First-principles data

According to PBEsol, the LaWCoNiSi2 (0001) surface in P3m1 (spin polarization neglected) has a surface energy per unit area of 1.6 J/m².
According to r2SCAN, Nb4WC5 in I4/m has a magnetic moment of 0.0 Bohr magnetons per atom.
At the r2SCAN level, ordered Zn2Ge0.5Si0.5O4 in F-43m shows a formation energy of -1.9 eV per atom.
According to r2SCAN, V15TlS2 in I4/mmm has a volume of 15 Å³ per atom.
At the r2SCAN level, the GaZr4Sn3Te4 (001) surface in P-42m (slab: large) shows a r²SCAN adsorption energy of F of -0.89 eV.
According to HSE06, a neutral O vacancy in Zn3W2TeO12 in P2/c (O-rich) has an E_f of 1.8 eV.
According to r2SCAN, Co2NiSn3 in Cmmm has a bulk modulus B0 of 112 GPa.
At the r2SCAN level, Ag22Cu8TiTa8MoTe40 in P-4 shows a magnetic moment of 0.0 Bohr magnetons per atom.